We ran HSE06 on CaPb2Te3 [R-3c] and found that its theoretical smallest valence-to-conduction band separation at the same k-point is 1.17 eV.